We ran r²SCAN on antiperovskite Ca3NBi in Pm-3m and found that its computed E_gap is 0.7 eV.

We ran SCAN on TaCrCN in R3m and found that its computed E_gap is 0.0 eV.